Simulation summary

(001) Fe surface (Fm$\bar{3}$m), 18.7-Å-thick slab; PBEsol (remark: doubtful); density of electronic states g(E) within roughly 0.2 eV on either side of the Fermi level: 1.844 states/eV per atom